Calculated properties

Calculations on the (0001) surface of Pm2Cd3F12 in P-3 with r2SCAN+rVV10 yield a surface energy of 0.8 J/m². Calculations on Sc2ZrTe4 in Cmmm with r2SCAN+rVV10 yield a calculated band gap of 0.0 eV.